LDA on r²SCAN+rVV10 geometries gives a free-standing 6-cation-layer film of hexagonal P-3m1 La2O3 with (10-11) faces (planes indexed in a 3.9 × 3.9 × 6.1 Å lattice, (2×1) surface mesh, loading of 3 H2O/55 Å² on each face) (remark: not checked against measurements) a relative energy with respect to bulk hexagonal P-3m1 and gas-phase H2O at 0 K of -131.1 meV per cation.